crystal	symmetry	system	functional	remark	result
gas-phase reaction H2O + Si(NH2)4 → NH3 + Si(OH)(NH2)3	-	second reactant: a molecular model of an amino group; surface modeled: silicon nitride	PBE0-D3(BJ)//ωB97X-D3(BJ)	not checked against measurements	298 K activation enthalpy for the singlet channel measured from the separated-reactant asymptote 64.7 kJ mol⁻¹
diamond (carbon)	-	B–vacancy pair moving on the C sublattice, path: the lowest for long-range travel, charge -2	DFT (r2SCAN)	the pair may not be bound; this method missed its lab check	lowest eigenvalue of the saddle-point elastic dipole tensor relative to the orientation-averaged ground state (positive for lattice expansion) -26.7 eV; middle eigenvalue of ΔP = P_saddle − ⟨P_ground state⟩, with ⟨ ⟩ the average over orientations (positive for lattice expansion) 8.9 eV; maximum eigenvalue of the elastic dipole difference P_saddle − ⟨P_gs⟩, with ⟨ ⟩ the average over orientations (positive = expansive) 15.7 eV
single-layer NbOBr₂ with the NbOI₂-type structure	-	at -2% strain along the metal-oxygen chain axis with the other axis held, relaxed from a polar start	DFT-PBEsol	the same calculation in r2SCAN+rVV10 missed its lab check; it has no polar well	polar displacement of the metals along the metal-oxygen chain axis -0.001 Å
clean Ge(111)-2x2, adatom model	-	reaction Si2H6(g) → Si2H5* + H* (dissociative adsorption; Si2H5 goes to the Ge rest atom and H to the Ge adatom) at an adatom and the nearest rest atom (bare Ge and bare Ge), in-plane supercell area 1.66 nm²	RPBE//r2SCAN+rVV10	not checked against measurements	adsorption energy of the reactant before it reacts (negative values mean binding) 0.20 eV; ΔE_rxn from the separated reactants to the product -0.20 eV
amorphous indium-zinc oxide (1:5 In:Zn)	-	Zn atom (bonded to 5 O at 2.00 to 2.29 Å), sample 2, generated by quenching, no defect introduced	DFT (r2SCAN)	such values missed their lab check; a learned potential made the glass	⁶⁷Zn quadrupole coupling C_Q (eQV_zz/h) 14.5 MHz; quadrupole asymmetry parameter η 0.81
N on O's site in amorphous InGaZnO4	-	mean over 4 sites with 2 In + 1 Ga + 1 Zn around the defect's anion, Fermi level at the conduction band minimum, against ½N2 and ½O2	hybrid DFT (HSE06)	a learned potential made the glass; not checked against measurements, and a related check on crystals missed	ΔE_f (charge -1) 3.88 eV
Zr(NEtMe)4 adsorbed on bare Cu(111)	-	non-dissociative adsorption, θ = 0.67 nm⁻²	vdW-DF2	the same calculation in r2SCAN+rVV10 missed its lab check	adsorption energy E_ads (negative = exothermic) -0.92 eV
amorphous Al2O3 with 7.2 OH per nm²	-	MoO2Br2 adsorbed on a full inhibitor layer of bis(dimethylamino)dimethylsilane (bound by SiMe2(NMe2)2 + H* → SiC4H12N* + C2H7N; 1.8 per nm²), less one molecule per cell,, 1.11 nm² cell	transition-state theory on optB88-vdW//r2SCAN+rVV10	not checked against measurements; one patch of a glass that a learned potential made; the slab has a lower form; with estimated vibrations	Arrhenius activation energy E_a,des for desorption of the intact molecule, T = 400 °C 1.43 eV; common logarithm of k_des in s⁻¹ for the molecularly adsorbed species leaving intact at 250 °C 4.6; common logarithm of k_des in s⁻¹ for the molecularly adsorbed species leaving intact at 400 °C 7.7; common logarithm of k_des in s⁻¹ for the molecularly adsorbed species leaving intact at 550 °C 9.6
O vacancy near the interface between monoclinic HfO₂(001) and amorphous SiO₂, HfO₂ on top	-	0.5 Å from interface 2, on the monoclinic HfO₂ side	DFT (r2SCAN)	one site in one model; the same calculation in HSE06 missed its lab check	CTL (0/-1) relative to the m-HfO₂ VBM 4.37 eV
Ti-precovered (17.6 atoms/nm²), Si-terminated C54-TiSi₂(111) with adsorbed SiH₂Cl	-	slab cell with a surface area of 1.36 nm²	optB88-vdW//rev-vdW-DF2	the same calculation in rev-vdW-DF2 missed its lab check on clean surfaces; the program warned about an electronic state; an adsorbed state may be short-lived	formation energy relative to SiH₄(g), HCl(g) and H₂(g) -3.45 eV; adsorption energy penalty vs. the clean surface (positive = weaker binding) -2.10 eV
the gas-phase reaction Sn(NH2)2(NMe2)2 → Sn(NH2)(NMe2)2 + NH2	-	-	a collision-limit estimate on CCSD(T)//PBE0-D3(BJ)	not checked against measurements	maximum possible log10 k∞ at 200 °C, k∞ in s⁻¹ -14.3; maximum possible log10 k∞ at 300 °C, k∞ in s⁻¹ -8.5; maximum possible log10 k∞ at 400 °C, k∞ in s⁻¹ -4.5
Si DB backed by three C atoms near the 4H-SiC(1-100)/SiO₂ interface	-	0.3 Å into the 4H-SiC from interface 2, total charge 0, reaction: Si• + H2 → Si-H + H	HISS	one path at one site in one model; the same calculation in HSE06 missed its lab check	E_IS − E(DB⁰) − E(H₂, gas) 0.15 eV; energy of the transition state with respect to the neutral dangling bond plus free H₂ 0.84 eV; reaction energy from isolated reactants to isolated products 0.66 eV
ZrO₂:Lu (6.25 cat%) in the monoclinic P21/c phase with compensating V_O on 1.56% of sites	-	film constrained in plane to the (111) net of the polar phase, biaxially strained by +2%, own lowest-energy orientation, alloy modeled by one Zr₃₀Lu₂O₆₃ SQS	DFT-PBEsol	not checked against measurements	shortest pseudocubic lattice parameter 4.975 Å; intermediate axis length of the pseudocubic unit cell 5.134 Å; length of the longest pseudocubic cell edge 5.338 Å
the transition state in the aqueous cleavage of the Ta-O bond of TaO(OH)2-OTaO(OH)2 (a cluster model of Ta2O5) by acid hydrolysis with H3O⁺	-	1 further explicit water, etchant at 1 mol/L, hydrolysis; at this point: Ta-O breaks	ωB97M-V/SMD//B3LYP-D4	-	bond order (Wiberg) of the Ta–O linkage to the departing fragment 0.04; charge of the central Ta in Knizia's intrinsic atomic orbital scheme 2.02 e; partial charge on the leaving oxygen from intrinsic atomic orbital analysis -0.79 e
the Σ21 (4-21)[11-2] symmetric tilt grain boundary in fcc Rh	-	-	RPBE	not checked against measurements	W_sep 3.15 J/m2
silicon (Si)	-	As–C complex (As_Si–Cᵢ), most stable configuration of each charge state	hybrid DFT (HSE06)	-	defect relaxation volume in charge state +1 at E_F = E_VBM 9.9 Å³; ΔV_rel (q = +1, E_F = E_C) 7.1 Å³; minimum dE_f/dε over defect orientations for biaxial tensile strain in the (001) plane, q = +1, E_F at the VBM -184 meV/%; maximum dE_f/dε over defect orientations for biaxial tensile strain in the (001) plane, q = +1, E_F at the VBM 104 meV/%; strain sensitivity of the defect formation energy under [110] uniaxial tensile stress, signed minimum over orientations (q = +1, Fermi level at VBM) -95 meV/%; maximum strain derivative of the defect formation energy over orientations, uniaxial tension along [110], charge state +1, Fermi level at the VBM 99 meV/%
reaction Mo((CH3)3CN)(NH3)* → Mo((CH3)3CN)(NH2)* + H* on Mo/N-terminated β-Mo2N(001)	-	-	harmonic transition-state theory on RPBE//rev-vdW-DF2	the program warned about an electronic state	log₁₀ of the forward rate constant k_f (s⁻¹) at 200 °C 10.0; log₁₀ of the forward rate constant k_f (s⁻¹) at 300 °C 10.5; log₁₀ of the forward rate constant k_f (s⁻¹) at 400 °C 10.8; log10 of the site-normalized backward rate constant in s⁻¹ at unit coverages, 300 °C -1.5
CH₃C(O)CCCH₂ on the Ru/Si-terminated CsCl-type RuSi(110) surface	-	-	rev-vdW-DF2	-	closest C(ads)–Ru(surf) contact 2.14 Å; closest C(ads)–Si(surf) contact 1.89 Å; closest O(ads)–Ru(surf) contact 2.20 Å; longest C-C bond length in the adsorbate 1.50 Å; carbon–oxygen bond length in the adsorbate 1.27 Å
gas-phase dissociation TiCp(NH2)3 → TiCp(NH2)2 + NH2	-	-	ωB97M-V//ωB97X-D3(BJ)	not checked against measurements	ΔE_diss(0 K) 3.01 eV
wurtzite beryllia	-	interstitial P atom (Pᵢ)	DD-RSH-CAM	this charge state isn't settled	closest phosphorus–oxygen distance, charge state +5 1.52 Å; closest phosphorus–oxygen distance, charge state +1 1.64 Å; closest phosphorus–oxygen distance, charge state 0 1.57 Å; closest phosphorus–oxygen distance, charge state -1 1.61 Å
H penetration into Ir(100)	-	from the most stable absorbed state of H at depth ≤ 2.15 Å to that at depth 2.15–4.3 Å, at 1.7 atoms/nm², tunneling ignored	BEEF-vdW + harmonic transition-state theory on rescaled rev-vdW-DF2 geometries and vibrations	the real surface reconstructs, unlike this one	rate constant at 200 °C expressed as log₁₀(k/s⁻¹) 9.1; rate constant at 300 °C expressed as log₁₀(k/s⁻¹) 9.7; rate constant at 400 °C expressed as log₁₀(k/s⁻¹) 10.2
bare Mo(110)	-	S atom (bonded to 4 Mo of the surface) of reacted H2S (split into S (on Mo) and 2 × H (on Mo)), coverage 0.89 per nm²	RPBE ΔSCF on r2SCAN+rVV10 geometries	other products may be lower	BE(S 2p3/2) relative to the Fermi edge with single-line experimental calibration 161.71 eV
gaseous Mo(PH3)	-	name: (phosphine)molybdenum	CCSD(T)//ωB97X-D3(BJ)	not checked against measurements; a species has a lower, rearranged form; the ion is at best metastable	AEA 0.49 eV
an O vacancy holding one H in amorphous Ga-Zn oxide (Ga:Zn = 2:1)	-	-	DFT (r2SCAN)	a learned potential made the glass; not checked against measurements; leaves out levels buried in the valence band; some of its traps are shallow in r2SCAN, and may ionise in a larger cell	standard deviation over sites of the occupied Kohn-Sham defect level, charge -1 0.32 eV
gas-phase ligand exchange Cu(iPr-amd) + AlH3 → CuH + AlH2(iPr-amd)	-	iPr-amd: N,N'-diisopropylacetamidinate	r2SCAN-D4//ωB97X-D3(BJ)	not checked against measurements	ΔH_rxn at 298 K -154.9 kJ mol⁻¹
fluorinated m-ZrO₂(-111) with 18.0 F/nm²	-	top Zr atom (originally bonded to already come out onto the surface, 6.4 Å from its site, and has 6 F) carrying 3 H (the surface has 3 F fewer), rebuilt surface geometry, in-plane cell area 1.33 nm²	r2SCAN+rVV10	includes a rearrangement of the surface; the surface has many rebuilt forms, and lower ones may exist; the surface is metastable, as it has a lower form	Bader charge q of the zirconium atom 2.64 e; total Bader charge of the ligands -1.73 e; Zr atom outward displacement -2.89 Å; shortest bond distance from the Zr atom to the surface 2.01 Å; number of remaining Zr–surface bonds 4
180° domain wall parallel to (11-20) in AlN (wurtzite, P6_3mc)	-	armchair IDB	r2SCAN+rVV10	not checked against measurements	σ_DW 299 mJ/m²; DW migration barrier (whole wall, one step) 305.3 mJ/m²; electric field at which the barrier to whole-wall motion vanishes at 0 K 28 MV/cm; polarization change across the domain wall 269.7 μC cm⁻²
Σ11 (332)[1-10] symmetric tilt grain boundary in rock-salt TiC	-	-	DFT (r2SCAN)	not checked against measurements	W_sep 5.40 J/m2
ZrO2	Pca21	Ir on Zr's site, in the growth that favours it most, with chemical potentials relative to the elements of -0.66 eV for Ir and -8.99 eV for Zr	r2SCAN with HSE06 band edges	not checked against measurements	ΔE_f(q = -3) with the Fermi energy at the VBM 12.22 eV; midgap formation energy 1.77 eV
gas-phase reaction SiCl3N(C(CH3)(NCH(CH3)2))(CH(CH3)2) → SiCl3N(C(CH3)(NCHCH3))(CH(CH3)2) + CH3	-	-	optB88-vdW//PBE0-D3(BJ)	not checked against measurements	enthalpy of reaction at 298 K 292.0 kJ mol⁻¹
gas-phase reaction SnCl3(NSi2H6) → SnCl3 + NSi2H6	-	NSi2H6: disilylamido	a collision-limit estimate on ωB97M-V//PBE0-D3(BJ)	not checked against measurements	maximum possible log10 k∞ at 200 °C, k∞ in s⁻¹ -16.0; maximum possible log10 k∞ at 300 °C, k∞ in s⁻¹ -9.8; maximum possible log10 k∞ at 400 °C, k∞ in s⁻¹ -5.4
β-ZrF₄(-111) surface	-	reaction Zr* + 4 F* + 2 HCl(g) → Zr vacancy + ZrF2Cl2(g) + 2 HF(g) at a top Zr atom (originally bonded to 6 F), 1.80 nm² slab cell	HSE06-D3(BJ)//r2SCAN+rVV10	r2SCAN+rVV10 missed its lab check on which materials etch	overall reaction energy per atom removed 2.71 eV